Simulation summary

PbSnO₃ (Cmcm) by HSE06+BSE => refractive index at 589 nm with excitons 2.511
ordered CsCd₀.₅Zn₀.₅F₃ (Fm-3m) by G0W0+BSE => refractive index at 589 nm with excitons 1.645
cotunnite HfO₂ (Pnma) by HSE06+BSE => refractive index at 589 nm with excitons 2.344; vs lab value: HfO2 (phase not stated): refractive index = 1.95 (infrared)
GaAl2P3 (P3m1), -3.6% biaxial strain in the (0001) plane by HSE06+BSE => refractive index at 589 nm with excitons 3.214
Zn2ZrO4 (C2/m) by HSE06+BSE => refractive index at 589 nm with excitons 2.044
Mg2SnSiN4 (I-42m) by HSE06+BSE => refractive index at 589 nm with excitons 2.357
RbHS (Cmcm), under a pressure of 3 GPa, initially in the Ama2 phase by HSE06+BSE => refractive index at 589 nm with excitons 1.997
YSH (P-6m2), biaxial ε∥ = +1.6%, (11-20) plane by HSE06+BSE => refractive index at 589 nm with excitons 2.995
two-layer pseudowollastonite (CaSiO₃) (C2/c), biaxial ε∥ = +1%, (001) plane by G0W0+BSE => refractive index at 589 nm with excitons 1.684; vs lab value: unstrained CaSiO3 (pseudowollastonite, C2/c): refractive index = 1.611 (at 589 nm)
B3 BeSe, biaxial ε∥ = -1.6%, (110) plane by HSE06+BSE => refractive index at 589 nm with excitons 2.638
Ba2Ga2O5 (C2/m) by HSE06+BSE => refractive index at 589 nm with excitons 2.038
Al2TeSe4 (I4/m), -1% uniaxial strain along [110] by G0W0+BSE => refractive index at 589 nm with excitons 3.104
BeS (P4₂/mnm), +1% strain along [001], no Poisson relaxation by HSE06+BSE => refractive index at 589 nm with excitons 2.382
CaAl₂O₄ (P2₁/m), +1.6% biaxial strain parallel to (001), zero out-of-plane strain by HSE06+BSE => refractive index at 589 nm with excitons 1.847; vs lab value: unstrained CaAl2O4 (P21/c): refractive index = 1.643 (at 589 nm, single value)
LaPbSbO₆ (P312), P = 5 GPa by G0W0+BSE => refractive index at 589 nm with excitons 1.986
Zn₃InAlS₆ (R3) by HSE06+BSE => refractive index at 589 nm with excitons 2.541